Computed values

| Crystal | Symmetry | Case | Functional | Remark | Result |
|---|---|---|---|---|---|
| the reaction O3* → O2* + O* on Rh(111) precovered with 1.3 hfac per nm² | - | 1.57 nm² cell, hfac: hexafluoroacetylacetonate | harmonic transition-state theory on RPBE//rev-vdW-DF2 | no saddle, as the path falls straight to the products; may be too fast, as any rise to the separated fragments isn't counted; a reactant or product has no intact minimum | log10 of the backward rate constant in s⁻¹ (300 °C, per site at unit coverages) -6.7 |
| BiSbTe3 | P2/m, No. 10 | As substituting for Bi (As_Bi), an ordered alloy | DD-RSH-CAM | - | distance from the As atom to its nearest neighbour, Te (charge 0) 2.74 Å; displacement of the As atom from the lattice site (charge 0) 0.03 Å |
| amorphous InGaZnO4 with 6.9 OH per nm² | - | loss peak (mostly the antisymmetric C-H stretch of CH3 bonded to C) in the infrared difference spectrum (after less before, reacting groups only, field normal to the surface, 20 cm-1 line width) of the step O-H* + O-ZnEt* → (O)2Zn* + C2H6 (earlier: ZnEt2 binds at O-H and loses Et as C2H6), 1.2 nm² cell | r2SCAN+rVV10 | not checked against measurements; one small patch, and a learned potential made the glass; the product may have lower forms | infrared intensity lost (per cell, as that of one line of the same height) 35 km/mol |
| initially bare Mo(110), then modified (added H: 7.2 per nm²) | - | recoil ejection of MoH from the surface, kick along the outward normal to the group MoH as a whole with ligands that it shared with its neighbours, which has 10 Mo-Mo, 1 Mo-H and 2 H-Mo bonds to the surface and whose Mo lies 1.11 Å below the highest atom, 0.84 nm² cell at 0 K, one trajectory after a recoil of 8.089 eV, the departing fragment being the kicked atoms with any ligands that hung on them, less any that have broken away | r2SCAN molecular dynamics | - | kinetic energy of the departing fragment along the normal (at 13.99 fs) 6.90 eV; kinetic energy of the departing fragment along the normal (at 27.19 fs) 5.90 eV; kinetic energy of the departing fragment along the normal (at 42.59 fs) 4.62 eV; kinetic energy of the departing fragment along the normal (at 60.13 fs) 3.43 eV; kinetic energy of the departing fragment along the normal (at 82.13 fs) 2.11 eV; kinetic energy of the departing fragment along the normal (at 110.73 fs) 1.18 eV |
| hydroxylated monoclinic HfO2(-111), with 2.3 terminal OH and 2.3 bridging OH per nm² | - | band of the C-C stretch of CH3 bonded to C (mixed with the C-C stretch of CH2 bonded to C and Si; one mode per cell) at the reacting site after the step O-H* + Si(nPr)Cl3 → O-Si(nPr)Cl2* + HCl, 1.3 nm² cell | r2SCAN+rVV10 | the product may have lower forms | mean length of the stretching bonds 1.526 Å; Cartesian force constant between the bond's two atoms (along the bond) 18.1 eV/Å²; share of the named motion in the band 63 % |
| EtSH adsorbed on diamond(111), with one H on each top C atom | - | coverage 1.14 per nm², intact | ωB97M-V//r2SCAN+rVV10 | not checked against measurements | adsorption energy (negative if bound) -0.36 eV |
| gaseous Sn(SiH3) | - | name: (silyl)tin | binary-encounter-Bethe (BEB) theory on G0W0 levels//ωB97X-D3(BJ) | this method missed its lab check | peak total electron-impact ionization cross section 10.5 Å² |
| amorphous InGaO_x (In/Ga = 3/1) | - | O atom (bonded to 4 In; 3.14 Å from the defect) at an O vacancy holding two H (charge +2; as one H on metal and a hydroxyl; the missing O was bonded to 4 In; nearest metals In at 2.2 Å, In at 2.2 Å, In at 2.2 Å, In at 2.7 Å and In at 3.8 Å) | LAK on r2SCAN geometries | such values missed their lab check; a learned potential made the glass; the sign means little, as η is near 1 | quadrupole coupling C_Q of ¹⁷O 1.84 MHz |
| AlN | - | pair made of Ti substituting for Al and Ge substituting for Al (Ti_Al–Ge_Al), charge +1, spin 1/2, about Cs symmetry, nucleus: Al with 4 N at 1.87 to 1.90 Å, 2.97 Å from the atom with the most spin, mean of 2 alike | HSE06 | - | quadrupole coupling eQVzz/h of ²⁷Al 3.45 MHz; field-gradient asymmetry η 0.68; net spin on the atom (in its Voronoi cell) 0.003 electrons |
| regular Si–Si bond with an extra H near the interface of SiO2 on Si0.75Ge0.25(001) strained to the silicon lattice | - | 1.5 Å into the Si0.75Ge0.25 from interface 1 | HSE06 | one site in one model; the passivant doesn't stay bonded at the defect; the defect moves or rebonds away from this site; this method missed its lab check | transition level above valence band of Si0.75Ge0.25 (+1/0) 0.05 eV; transition level above valence band of Si0.75Ge0.25 (0/-1) 0.78 eV |
| HfO4Zr | Pc, No. 7 | pair made of a vacancy on the O sublattice and Ta substituting for Hf (V_O–Ta_Hf), polar orthorhombic phase, Hf and Zr in alternate (001) planes, charge 0, spin 1/2, on the O site with 2 Hf and 2 Zr at a mean 2.19 Å, about C1 symmetry, nucleus: O with 1 Hf at 2.14 Å, 2 Zr at 2.15 to 2.21 Å and 1 Ta at 2.18 Å, 2.18 Å from the atom with the most spin | HSE06 | - | isotropic ¹⁷O hyperfine coupling a 1.37 MHz; axial ¹⁷O hyperfine coupling b (A∥ = a + 2b) -2.87 MHz; quadrupole coupling eQVzz/h of ¹⁷O -2.26 MHz; field-gradient asymmetry η 0.43; net spin on the atom (in its Voronoi cell) 0.040 electrons; net p spin on the atom (in its PAW sphere) 0.005 electrons |
| cubic O3Sc2 | - | pair made of Zr substituting for Sc and Al substituting for Sc (Zr_Sc–Al_Sc), charge +1, on the Sc site with 6 O at 2.12 Å and the Sc site with 6 O at 2.08 to 2.16 Å | r²SCAN | - | Bader charge of O (one atom 0.8 Å from the defect's centre) -1.44 e; Bader charge of O (one atom 2.4 Å from the defect's centre) -1.46 e; Bader charge of O (mean over 2 atoms 2.5 Å from the defect's centre) -1.38 e; Bader charge of O (one atom 2.6 Å from the defect's centre) -1.46 e; Bader charge of O (one atom 2.8 Å from the defect's centre) -1.45 e; Bader charge of O (one atom 2.9 Å from the defect's centre) -1.38 e |
| 3C-SiC (space group F-43m) doped with 1.5×10²¹ cm⁻³ Se occupying 3.12% of the Si sites | - | periodic array of neutral dopants, at the undoped r2SCAN lattice, site symmetry -43m, no spin-orbit coupling | r²SCAN | the same calculation in HSE06 missed its lab check; another form is close in energy, and other methods may prefer it | computed change in the band gap on doping (between the host-like band edges) -0.070 eV |
| Al-adatom (2 × 2) structure of the clean AlN(0001) surface | - | neutral P atom on N's site, 1.00 nm² cell | r2SCAN+rVV10 | this method missed its lab check; includes a rearrangement of the surface | segregation energy from the sixth atomic layer to the fourth atomic layer (negative if favourable) -0.62 eV |
| GaN | - | pair made of In substituting for Ga and F substituting for N (In_Ga–F_N), charge +1, spin 1/2, about Cs symmetry, nucleus: Ga with 4 N at 1.93 to 1.99 Å, 5.23 Å from the atom with the most spin | HSE06 | this charge is never the stable one | quadrupole coupling eQVzz/h of ⁶⁹Ga 13.3 MHz; field-gradient asymmetry η 0.52; net spin on the atom (in its Voronoi cell) 0.004 electrons; net s spin on the atom (in its PAW sphere) 0.001 electrons; net p spin on the atom (in its PAW sphere) 0.002 electrons |
| AlAs8Ga7 | F-43m, No. 216 | Ru substituting for Ga (Ru_Ga), an ordered alloy, on the 4a site with 4 As neighbours at a mean 2.46 Å | r2SCAN with HSE06 band edges | spin-orbit coupling matters here, and is left out; less sure for a partly filled d or f shell | transition level above valence band (+1/0) 0.73 eV; transition level below conduction band (+1/0) 0.75 eV; transition level above valence band (0/-1) 1.32 eV; transition level below conduction band (0/-1) 0.16 eV |